[BLYP] RhY3Zn2 in #123: energy of formation = -0.7 eV per atom
[r²SCAN] Ca4Ge3SiZn4 in #44: energy of formation = -0.6 eV per atom
[GGA-PBEsol] CdMgMoO6Zn in #146: energy of formation = -1.8 eV per atom
[HSE] Al2In3NSb4 in #160: energy of formation = 0.0 eV per atom
[SCAN+rVV10] IrN2PdSr2 in #47: energy of formation = -0.7 eV per atom
[GGA-PBEsol] S2SeSiY4 in #10: energy of formation = -1.8 eV per atom
[GGA-PBEsol] CN2Nb2V in #8: energy of formation = -0.9 eV per atom
[HSE] Y3PS2 in P-3m1 (remark: doubtful: it includes the strain energy of another functional's geometry): energy of formation = -2.1 eV per atom
[GGA-PBEsol] CuHg2InSe4 in I-4: energy of formation = -0.3 eV per atom
[PET-MAD-S 1.6 (machine-learned potential)] AlBaGaPd in #160: energy of formation = -0.6 eV per atom
[HSE] Lu4Pd3PtP4 in Fmm2: energy of formation = -1.4 eV per atom
[optB88-vdW] S2SeTeZr2 in #156: energy of formation = -1.5 eV per atom
[LDA] BBrClI in #11 (remark: doubtful: it includes the strain energy of another functional's geometry): energy of formation = -0.7 eV per atom
[SCAN+rVV10] InLaSnZn in #47 (remark: doubtful: it includes the strain energy of another functional's geometry): energy of formation = -0.5 eV per atom
[r²SCAN] normal spinel Ga2MgO4: energy of formation = -2.4 eV per atom
[LDA] TiTe2 in Fd-3m: energy of formation = -0.7 eV per atom [experimental value: TiTe2 (P-3m1): formation enthalpy = -50.9 kcal/mol, or -0.736 eV/atom]
[r²SCAN] Zn2Cd3In2S8 in F222: energy of formation = -0.8 eV per atom
[r²SCAN] AsIn3P2 in #44: energy of formation = -0.4 eV per atom
[r²SCAN] CsCuO in #63: energy of formation = -1.1 eV per atom
[LDA] Cu6InGa in P-6m2 (remark: doubtful: it includes the strain energy of another functional's geometry): energy of formation = 0.0 eV per atom
[GGA-PBEsol] CoEuGe3 in #107: energy of formation = -0.6 eV per atom
[GGA-PBEsol] Cd2HgMgSSe3 in #6: energy of formation = -0.7 eV per atom
[GGA-PBEsol] MgSc4Sn4Zn3 in #44: energy of formation = -0.5 eV per atom
[r²SCAN] AgCl6IrRb2 in #164: energy of formation = -1.3 eV per atom
[HSE] In2Mg6N in #123: energy of formation = -0.2 eV per atom
[MS-B86bl] MgZnSSe in P4/mmm: energy of formation = -0.8 eV per atom
[GGA-PBEsol] InLa2Sn in #123: energy of formation = -0.7 eV per atom
[r2SCAN+D3(BJ)] Al2OTi6 in #164: energy of formation = -0.9 eV per atom
[HSE06+D3(BJ)] AlGa3O4F4 in P3m1: energy of formation = -2.5 eV per atom
[r2SCAN+rVV10] Ge2HfO8Si in #47: energy of formation = -2.5 eV per atom
[TM] AuO2Sr in #12: energy of formation = -1.6 eV per atom
[PET-MAD-S 1.6 (machine-learned potential)] Cs3RbTe2 in #115: energy of formation = -1.3 eV per atom